PbAs2O6 (P-31m) by a calculation of effective masses (r²SCAN on HSE06+D3's structure, without spin-orbit coupling) → avg. mh* 0.64 m0, electron density-of-states effective mass 0.39 m0, minimum directional electron effective mass 0.38 m0, electron effective mass in the heaviest direction 0.44 m0, interband spacing to the next-higher band at the electron band edge 2.27 eV, m*_DOS,h 1.08 m0
magnesium wolframate (F4̄3m) by r²SCAN, averaged at 300 K → avg. mh* 3.83 m0
PbB₂TeO₆ (R3̄) by r²SCAN+rVV10, averaged at 300 K → avg. mh* 0.85 m0
YBiCl6 (Amm2) by r²SCAN+rVV10, averaged at 300 K → avg. mh* 2.02 m0